First-principles data

| Formula | Space group | Case | Functional | Result |
|---|---|---|---|---|
| hexagonal zirconium triiodide | P6$_3$/mcm, no. 193 | - | HSE06+D3(BJ) | theoretical widest gap in the density of states around E$_F$ 0.569 eV; theoretical HOMO-LUMO energy gap ΔE$_{HL}$ 0.000 eV |
| monoclinic SrBiBS$_4$ | C2/m, no. 12 | - | HSE06 hybrid DFT | theoretical band gap E$_g$ 2.54 eV |
| cubic indium germanate | - | Mn substitutional on Ge (Mn$_\text{Ge}$), site fraction 1/8 | optB88-vdW | total magnetic moment per cell 3 Bohr magnetons; largest local magnetic moment (spin contribution) 2.702 Bohr magnetons |
| hexagonal TiCrAs(10$\bar{1}$0) surface | P$\bar{6}$2m, no. 189 | 17.0 Å thick film | DFT (PBEsol) | average nearest-neighbor distance 2.453 Å; geometric slab thickness excluding atomic radii 15.47 Å; minimum atomic pair distance r$_{min}$ 2.332 Å |